formula & space group & system & method & remark & result \\
\hline
the gas-phase dissociative ionization e⁻ + CoF4 → CoF3 + F⁺ + 2 e⁻ & - & - & r²SCAN-D4//ωB97X-D3(BJ) & not checked against measurements & thermochemical threshold energy at 0 K 20.06 eV \\
amorphous In-Ga oxide (In:Ga = 1:2) & - & O atom (bonded to 1 In and 2 Ga; 3.47 Å from the defect) at interstitial H (charge -1; as H on metal; nearest metals In at 1.8 Å, Ga at 1.9 Å, Ga at 3.2 Å, In at 3.3 Å and Ga at 3.7 Å) & LAK on r²SCAN geometries & such values missed their lab check; a learned potential made the glass; usually not the lowest form at this charge & quadrupole coupling C_Q of ¹⁷O 6.11 MHz \\
freestanding Hf$_{0.5}$Zr$_{0.5}$O$_{2}$ membrane with (110) faces and 8 cation layers, derived from the polar oIII polymorph (Pca2_1) & - & [001] polar axis, layer-by-layer Hf/Zr ordering, biaxial strain ε = -1.5%, adsorbate-free & r²SCAN+rVV10 & this method missed its lab check & change from the bulk in the spacing between cation layers 1 and 2 (counted from the surface, mean of both faces) -16.5 %; change from the bulk in the spacing between cation layers 2 and 3 (counted from the surface, mean of both faces) 7.5 %; change from the bulk in the spacing between cation layers 3 and 4 (counted from the surface, mean of both faces) -5.2 %; change from the bulk in the spacing between cation layers 4 and 5 (counted from the surface, mean of both faces) 3.0 % \\
Cu(100), with half a layer of Cl in fourfold hollows (c(2×2)) & - & butanethiol adsorbed, 1.01 nm² of surface per supercell & RPBE//r²SCAN+rVV10 & not checked against measurements & molecular adsorption energy (negative if bound) 0.29 eV \\
amorphous In-Ga-Zn oxide (In:Ga:Zn = 2:1:1) & - & O atom (neighbours Ga at 1.85 Å (which has 4 O), In at 2.10 Å (5 O), In at 2.17 Å (5 O); 2.63 Å from the defect) at an O vacancy holding one H (charge +1; as H on metal; the missing O was bonded to 2 In and 2 Zn; nearest metals Zn at 1.8 Å, Zn at 2.0 Å, In at 2.3 Å, In at 2.6 Å and Ga at 3.4 Å) & HSE06 on r²SCAN geometries & such values missed their lab check; a learned potential made the glass & quadrupole coupling C_Q of ¹⁷O 6.37 MHz; field-gradient asymmetry η 0.46 \\
H$_{2}$_ad → 2 H_ad on Rh(111) with a preadsorbed H layer of 7.9 atoms nm⁻² & - & slab area 1.01 × 10⁻¹⁴ cm² per cell & harmonic transition-state theory on RPBE//rev-vdW-DF2 & - & log10 of the backward rate constant in s⁻¹ (300 °C, per site at unit coverages) 8.9; log10 of the reaction probability per collision from the gas (300 °C, if the layer doesn't block it) -0.6 \\
CuAl$_{2}$ (copper dialuminide) & I4/mcm & Mg substituting for Cu & RPBE on r²SCAN geometries & not checked against measurements & solution energy (against bulk Mg and bulk Cu) 1.48 eV \\
gaseous SiH3(NCO) & - & name: (isocyanato)silane & ωB97M-V//ωB97X-D3(BJ) & the ion is at best metastable & C 2p share of the extra electron's orbital in the relaxed anion 27 %; O 2p share of the extra electron's orbital in the relaxed anion 21 %; N 2p share of the extra electron's orbital in the relaxed anion 19 %; C 2s share of the extra electron's orbital in the relaxed anion 15 %; share of the extra electron's orbital in the relaxed anion that lies outside the free atoms' occupied shells 14 %; root-mean-square radius of the extra electron's orbital in the relaxed anion 1.8 Å \\
short-circuited Rh/o-Hf$_{0.5}$Zr$_{0.5}$O$_{2}$/Rh heterostructure (polar Pca2_1 phase, all layers (111)-oriented) & - & 6 cation planes thick, ordered alloy, fcc Rh strained to fit the film, abrupt single-domain model, polarization counted from cubic fluorite, polarized from bottom to top, with one O vacancy just under cation plane 2 from the bottom (by its place in the cubic fluorite), on a site that is fourfold in the bulk, one per 45 Å², neutral cell, planes counted from the interface that the polarization points away from & r²SCAN+rVV10 & not checked against measurements; the defect is spread over several sites & defect-induced band shift relative to the Fermi level in cation plane 1 -0.37 eV; defect-induced band shift relative to the Fermi level in cation plane 2 -0.22 eV; defect-induced band shift relative to the Fermi level in cation plane 3 -0.28 eV; defect-induced band shift relative to the Fermi level in cation plane 4 -0.16 eV; defect-induced band shift relative to the Fermi level in cation plane 5 -0.09 eV; defect-induced band shift relative to the Fermi level in cation plane 6 -0.03 eV \\
Pd at the coincidence interface of Cu(111) with N-terminated WC-type TaN(0001) & - & one solute atom per 0.66 nm², matched at 4:3 surface cells, rotated by 30°, TaN strained by -0.6% and -0.6% & r²SCAN & not checked against measurements; an idealized interface, with no sites tried inside the TaN & segregation energy from a substitutional site in bulk Cu (negative if bound) (most stable site) -0.02 eV \\
isolated B⁰–C⁰ atom pair & - & unrestricted formalism, lowest electronic state obtained & scalar-relativistic r²SCAN & - & net number of unpaired spins (0.05 Å apart) 1; net number of unpaired spins (0.07 Å apart) 1; net number of unpaired spins (0.1 Å apart) 1; net number of unpaired spins (0.125 Å apart) 1; net number of unpaired spins (0.15 Å apart) 1; net number of unpaired spins (0.2 Å apart) 1 \\
transfer of one oxygen atom from adsorbed RuO(acac) to the Ru(0001) surface to leave adsorbed Ru(acac) & - & acac: acetylacetonate & harmonic transition-state theory on r²SCAN+rVV10//rev-vdW-DF2 & the same calculation in rev-vdW-DF2 missed its lab check on barriers & log10 of the forward rate constant in s⁻¹ (200 °C) 7.2; log10 of the forward rate constant in s⁻¹ (300 °C) 8.5; log10 of the forward rate constant in s⁻¹ (400 °C) 9.3; log10 of the backward rate constant in s⁻¹ (300 °C, per site at unit coverages) 5.6 \\
otherwise bare GaN(10$\bar{1}$0) & - & reaction C2H5* → H* + C2H4(g) (β-hydride elimination; the group's β H atom goes to a surface Ga atom that is two bonds from its site) at two bonded surface atoms (Ga-C2H5 and N-H), slab model with a 1.32 nm² lateral cell & r²SCAN+rVV10 & not checked against measurements & reaction energy (to the separated products) 2.28 eV; reaction energy (to the adsorbed products, before desorption) 1.33 eV; desorption energy of the gaseous product 0.94 eV \\
gas-phase reaction SiH(NMe2)3 + NH3 → Si(NH2)(NMe2)3 + H2 & - & - & CCSD(T)//PBE0-D3(BJ) & - & reaction enthalpy at 298 K -55.7 kJ/mol \\
amorphous Al2O3 with 7.2 OH per nm² & - & isopropoxodimethylaluminium adsorbed on a full inhibitor layer of acetic acid (bound by AcOH + OH* → C2H3O2* + H2O; 5.4 per nm²), 1.11 nm² cell & transition-state theory on r²SCAN+rVV10 & not checked against measurements; one patch of a glass that a learned potential made; the reference layer relaxed to a lower form; the slab has a lower form; with estimated vibrations & Arrhenius activation energy of molecular desorption (250 °C) 1.44 eV; log10 of the prefactor of molecular desorption in s⁻¹ (250 °C) 22.8; log10 of the rate constant of molecular desorption in s⁻¹ (150 °C) 5.6; log10 of the rate constant of molecular desorption in s⁻¹ (250 °C) 8.9; log10 of the rate constant of molecular desorption in s⁻¹ (350 °C) 11.1 \\
entrance-channel complex of the gas-phase PtCl₂(CO) + CH₃OH → PtH(CH₃O)Cl₂(CO) oxidative addition & - & 2S+1 = 1 & r²SCAN-D4//ωB97X-D3(BJ) & not checked against measurements & enthalpy at 298 K relative to the separated reactants -143.9 kJ/mol \\
gas-phase dissociative ionization e⁻ + In(NMe2) → In + NMe2⁺ + 2 e⁻ & - & - & PBE0-D3(BJ)//ωB97X-D3(BJ) & not checked against measurements; a ground state's spin is unsure; the ion is taken intact, though it has a lower isomer & thermochemical threshold energy at 0 K 11.04 eV \\
parallel bilayer of H-MoTe2 midway between AbA BcB and AbA CaC stacking & - & under a normal load of 4 GPa, stacking sequence read from the bottom, uppercase = anion & optB86b-vdW & not checked against measurements; sensitive to the choice of valence shells & energy (enthalpy) relative to AbA BcB stacking 59.71 meV per unit cell; interlayer spacing between the facing atomic planes 3.183 Å \\
Re$_{3}$N & P$\bar{6}$m2 & r2SCAN-optimized geometry & r²SCAN & - & ballistic conductance per area (across the (0001) plane) 0.986 ×10¹⁵ S/m²; ballistic conductance per area (across the (10-10) plane) 0.729 ×10¹⁵ S/m²; ballistic conductance per area (across the (11-20) plane) 0.740 ×10¹⁵ S/m²; ballistic conductance per area (across the (10-11) plane) 0.818 ×10¹⁵ S/m² \\
reaction C6H6* → cyclo[CCHCHCHCHCH]* + H* on Mo/N-terminated β-Mo2N(001) & - & - & optB88-vdW//rev-vdW-DF2 & the same calculation in rev-vdW-DF2 missed its lab check & activation barrier from the adsorbed reactant 1.22 eV; energy of the transition state relative to the gas-phase reactant -1.27 eV \\
decomposition of adsorbed SiI$_{2}$CH$_{2}$CHCH$_{2}$ to adsorbed CH$_{2}$CHCH$_{2}$ and adsorbed SiI$_{2}$ on Ni/Si-terminated NiSi(111) & - & - & harmonic transition-state theory on optB88-vdW//rev-vdW-DF2 & the same calculation in rev-vdW-DF2 missed its lab check on barriers; no saddle was found on the path & log10 of the forward rate constant in s⁻¹ (200 °C) -0.8; log10 of the forward rate constant in s⁻¹ (300 °C) 1.8; log10 of the forward rate constant in s⁻¹ (400 °C) 3.5 \\
gas-phase reaction GaF3(NMe3) → GaF3 + NMe3 & - & - & r²SCAN-D4//PBE0-D3(BJ) & this method missed its lab check & bond dissociation enthalpy at 298 K 183.1 kJ/mol \\
In-Ga-Zn oxide (amorphous, 5:1:6 metal atomic ratio) & - & In atom (bonded to 6 O; 3.70 Å from the defect) at an O vacancy (charge +2; the missing O was bonded to 2 In and 2 Zn; nearest metals Zn at 1.9 Å, In at 2.2 Å, In at 2.3 Å, Zn at 2.6 Å and Ga at 3.2 Å) & LAK on r²SCAN geometries & such values missed their lab check, which had only other elements; a learned potential made the glass & quadrupole coupling C_Q of ¹¹⁵In -134 MHz \\
amorphous In-Ga-O with In:Ga = 1:1 & - & O atom (bonded to 4 In; 3.00 Å from the defect) at interstitial H (charge -1; as H on metal; nearest metals In at 1.9 Å, In at 2.3 Å, In at 2.7 Å, In at 3.2 Å and Ga at 3.4 Å) & r²SCAN & not checked against measurements; a learned potential made the glass; usually not the lowest form at this charge; without the cell's charged background, about 0.2 eV higher per unit of positive charge; with the core hole its sign may differ & initial-state O 1s binding-energy shift (relative to its element's mean in the defect-free film) 0.03 eV; initial-state O 1s binding-energy shift (relative to the same atom without the defect) -0.14 eV \\